First-principles data

AlFeV₇Ta₃ (P3m1), in the unit cell of Ta₃Mn₇FeAl; SOGGA; DOS near EF (about ±0.4 eV): 0.867 states/eV per atom